DFT results

Q: What does DFT-r2SCAN give for an In atom (neighbours O at 2.03, 2.05, 2.21, 2.25 and 2.31 Å; nearest metal Ga at 2.88 Å; 2.4 Å from the defect) at an O vacancy (charge +2; the missing O was bonded to 2 In and 2 Zn; nearest metals In at 2.2 Å, In at 2.4 Å, Zn at 2.7 Å, Zn at 2.9 Å and Zn at 3.1 Å) in amorphous InGaZnO4 (cooled at 270 K/ps) (remark: such values missed their lab check, which had only other elements; a learned potential made the glass; the sign means little, as η is near 1)?
A: The QCC C_Q for In-115 is -300 MHz and the ηQ is 0.91.